DFT results

crystal & symmetry & method & remark & result & measured \\
\hline
NbP & P$\bar{6}$m2 & r²SCAN & - & mean Bader charge (Nb) 1.23 e; mean Bader charge (P) -1.23 e & - \\
ScRu$_3$Ga$_2$ & P$\bar{3}$m1 & r²SCAN & - & permittivity at 633 nm (ε1) 1.5; permittivity at 633 nm (ε2) 13 & - \\
SrNdH$_5$ & I4$_1$md & r²SCAN & 4f levels left out & energy above hull 13 meV/atom; density 4.51 g/cm³ & - \\
lithium manganese uranium sulfide (Li3Mn2US6) & C2/m & r²SCAN & - & electron effective mass 14.00 electron masses & - \\
potassium lutetium phosphide (K3LuP2) & Ibam & r²SCAN+rVV10 & - & band centre from the valence band top (filled shells, P 3p) -1.01 eV & - \\
Ta$_3$Mo$_2$ & I4/mmm & r²SCAN & - & unscreened plasma energy of free electrons 7.05 eV; least unscreened plasma energy over polarisations 6.12 eV; lowest plasmon 14.62 eV; sunlight absorbed by an opaque piece 36 %; daylight through a 10 nm film 19 %; width of hyperbolic range 0.00 eV & - \\
Ti$_2$Pd$_2$Pt & Cmcm & r²SCAN & - & volume 15.4 Å³ per atom & - \\
V$_6$Zn & R$\bar{3}$ & r²SCAN & - & states at the Fermi level per eV per atom of its element (V 3d) 1.03; states at the Fermi level per eV per atom of its element (Zn 3d) 0.025 & - \\
Ca2Pd4AgGa3 & P-4m2 & r²SCAN & - & interband ε2 (0.5 eV) 104; interband ε2 (0.75 eV) 50; interband ε2 (1 eV) 36; interband ε2 (1.25 eV) 32; interband ε2 (1.5 eV) 19; interband ε2 (2 eV) 13 & - \\
BaRh$_{12}$B$_6$ & R$\bar{3}$m & r²SCAN & - & interband ε2 (3 eV) 15; interband ε2 (5 eV) 8.1 & - \\
Sc$_2$ZrAu$_3$ & P2/m & r²SCAN & - & calculated band gap 0.00 eV & - \\
LaPtP & P63/mmc & r²SCAN & - & calculated band gap with spin-orbit coupling 0.00 eV & - \\
BiSbSe$_3$ & Pnma & r²SCAN+rVV10 shifted to the HSE06 gap & - & calculated onset above band gap 0.18 eV; onset of direct absorption at 10 per μm 1.90 eV; direct absorption at 589 nm 19 per μm; efficiency of an ideal solar cell 0.5 μm thick by direct absorption 28.0 % & - \\
BaPdGe$_2$ & Cmcm & r²SCAN & - & absorption of a small sphere in water (400 to 700 nm) 22 μm²/μm³; absorption of a small sphere in water (700 to 1350 nm) 8.6 μm²/μm³ & - \\
manganese tungstate & C2/c, No. 15 & r²SCAN+U & - & density 7.04 g/cm³ & MnWO4 (huebnerite, P2/c): density 7.12 g/cm³ \\
Co$_2$MoGa & P4/mmm & r²SCAN & - & colour CIELAB (L*) 77; colour CIELAB (a*) 2; colour CIELAB (b*) -4; colour CIELAB (C*) 5 & - \\
Sr$_2$CdZnO$_2$Se$_2$ & P3m1 & r²SCAN shifted to the HSE06 gap & - & refractive index at 589 nm (across c) 2.35; refractive index at 589 nm (along c) 2.19 & - \\
Rb2Si3B2O10 & Fdd2 & r²SCAN & - & energy above hull 0.0 meV/atom; cohesive energy 6.12 eV/atom; density 3.28 g/cm³ & - \\
K$_2$Cu$_2$TeO$_6$ & C2/m & r²SCAN & - & distance to the next valence band of its spin 0.00 eV & - \\
Sr$_5$Sn$_3$F & I4/mcm & r²SCAN & - & calculated band gap with spin-orbit coupling 0.00 eV & - \\
MnInGaO$_4$ & Imma & r²SCAN+U & - & shear modulus 70.9 GPa; Young's modulus 187 GPa; Poisson ratio 0.32; density 6.09 g/cm³; hydrostatic bulk modulus 175 GPa; universal anisotropy index 0.12 & - \\
Ba$_2$Ti$_7$O$_{16}$ & R$\bar{3}$ & r²SCAN & - & bulk over shear modulus 3.22; longitudinal sound speed 7.45 km/s; transverse sound speed 3.49 km/s; mean sound speed 3.93 km/s; Debye temperature 524 K; minimum lattice thermal conductivity 1.6 W/(m K) & - \\
Y$_6$SnTe$_3$Se$_2$ & C2/m & r²SCAN+rVV10 & - & mean interband ε2 from 800 to 2500 nm 11 & - \\
Rb$_5$PtAs$_2$ & P6$_3$/mmc & r²SCAN+rVV10 & - & log moment slope with log volume 0.30; hydrostatic bulk modulus 18.4 GPa & - \\